With RPA+ on r²SCAN's orbitals, we obtain for aluminum hopping between interstitial positions in calcium difluoride (fluorite-type, q = +3) (remark: 2 of the search's elastic bands or relaxations gave no result, which could hide a lower path; this method missed its lab check) a migration energy for three-dimensional diffusion of 2.02 eV.

Calculations on the (0001) surface of beta-Nb2C (P-31m) (ending in half a plane of C over 3 Nb) with r2SCAN yield a γ_surf of 3.24 J m⁻².

With r²SCAN+rVV10, we obtain for a Ba2SnTe2S2(001) slab (P2_1/m, no. 11) (top layer Ba, then Te) a γ_surf of 0.45 J m⁻².

With r2SCAN, we obtain for an IrAl3(10-10) slab (P6_3/mmc, no. 194) (top layer half a layer of Al, then IrAl2) a scalar surface stress ½ Tr f (positive if tensile) of 2.6 N/m.

With r²SCAN with HSE06 band edges, we obtain for Se on Zn's site in Zn2SeS (R3m) (site 3a at 0 0 0, in the growth that favours it most) (remark: further charges may be stable) a defect formation energy of the +2 charge state for EF at the valence band edge of 1.12 eV, a defect formation energy of the +1 charge state for EF at the valence band edge of 1.41 eV, a defect formation energy of the 0 charge state for EF at the valence band edge of 2.08 eV, a defect formation energy of the -1 charge state for EF at the valence band edge of 3.96 eV and a defect formation energy of the -2 charge state for EF at the valence band edge of 5.75 eV.

With r2SCAN, we obtain for PmTh2Pd (Cmcm) a N(EF) with SOC of 0.99 per eV per atom.

With r²SCAN+rVV10, we obtain for PtSe2F (P-1, no. 2) a cell volume per atom of 19.0 Å^3/atom.

Calculations on V_O in La4Bi2O9 (P1, no. 1) (1a (0.17, 0.6, 0.58), allowed μi giving the lowest defect ΔHf) with r²SCAN with HSE06 band edges yield a defect formation energy of the +2 charge state for EF at the valence band edge of -2.84 eV, a defect formation energy of the +1 charge state for EF at the valence band edge of -0.29 eV, a defect formation energy of the -1 charge state for EF at the valence band edge of 4.99 eV and a defect formation energy of the -2 charge state for EF at the valence band edge of 7.55 eV.

With r²SCAN with HSE06 band edges, we obtain for Cu2ZnSiSe2S2 (C2, no. 5) a p-type pinning level above the valence band edge of 0.17 eV and an EC − EF at the n-type dopability limit of 1.27 eV.

Calculations on a La2YMg6(0001) slab (P6/mmm, no. 191) (top layer half a layer of La2Y, then 6 Mg) with r2SCAN yield a displacement of surface lanthanum atoms away from the middle of the slab of -0.10 Å and a displacement of surface yttrium atoms away from the middle of the slab of -0.22 Å.

Calculations on a disordered solid solution of Ti5Ge2.25Si0.75 (P6_3/mcm, no. 193) with r2SCAN yield a mixing energy of -0.3 meV per atom, an Ω (regular solution model) of -0.005 eV per shared site, a ρ of 5.55 g/cm^3 and a relative volume deviation from Vegard's law of 0.0 %.

Calculations on a tetragonal lanthanum oxide fluoride(100) slab (top layer LaOF, then LaOF, from the bulk band edges) with r2SCAN yield an E_vac − E_VBM of 5.02 eV.

Calculations on copper hopping between interstitial positions in gallium(III) antimonide (q = +1) with HSE06 yield a migration barrier in all three dimensions of 0.12 eV.

With r²SCAN with HSE06 band edges, we obtain for In_Cu in CuInHfS4 (Imma, no. 74) (remark: further charges may be stable) a double donor level (+1/+2) above Ev of 1.26 eV, a double donor level (+1/+2) below Ec of 0.04 eV, a donor level (0/+1) above Ev of 1.29 eV and a donor level (0/+1) below Ec of 0.01 eV.

Calculations on a UIrSi3(101) slab (I4mm, no. 107) (top layer Si, then Si and Ir) with r2SCAN yield an electron work function of 4.84 eV.

With r²SCAN with HSE06 band edges, we obtain for Mg vacancy in MgSn(BO3)2 (R-3) (remark: further charges may be stable) a photoluminescence linewidth at 300 K for recombination of a conduction-band electron with the defect in charge state -1 of 0.84 eV.

With r²SCAN+rVV10 with HSE06 band edges, we obtain for N_Se in Mg3Se2S (Cc, no. 9) (Wyckoff position 4a (0.38, 0.25, 0.63)) an acceptor level (−1/0) above Ev of 0.92 eV and an acceptor level (−1/0) below Ec of 2.93 eV.

With r²SCAN with HSE06 band edges, we obtain for C_N in Ca5Si2N6 (C2/m, no. 12) (4i position, fractional coordinates 0.36, 0, 0.07) a N_unpaired (q = +1) of 0.00, a N_unpaired (q = 0) of 1 and a N_unpaired (q = -1) of 0.00.

With DD-RSH-CAM, we obtain for N_O in monoclinic Sr2ScSbO6 (crystallographic site 4e, x/a = 0.31, y/b = 0.23, z/c = 0.03) a donor level (0/+1) above Ev of 2.56 eV, a donor level (0/+1) below Ec of 4.77 eV, an acceptor level (−1/0) above Ev of 3.44 eV and an acceptor level (−1/0) below Ec of 3.90 eV.

Calculations on an alpha-La2W2O9(010) slab (top layer W, then 2 O, from the bulk band edges) with r2SCAN yield an electron affinity (EA) of 4.07 eV.

Calculations on a (110)-oriented surface of mullite-type Al5O6(BO3) (top layer O (out of AlO2), then AlO (out of AlO2) and Al, from the bulk band edges) with HSE06 yield an electron affinity (EA) of 2.39 eV.

With r2SCAN, we obtain for a Zr6CON(100) slab (P4_2nm, no. 102) (top layer 3 Zr, then CON) a displacement of surface zirconium atoms away from the middle of the slab of -0.29 Å.

Calculations on a Ni3Pt4Sn(101) slab (I4/mmm, no. 139) (top layer half a layer of Ni, then Pt) with r2SCAN yield a displacement of surface nickel atoms away from the middle of the slab of -0.32 Å.

Calculations on the (11-1) surface of PbBiVO5 (C2/m) (ending in Pb over O) with r2SCAN yield a scalar surface stress ½ Tr f (positive if tensile) of 0.6 N/m.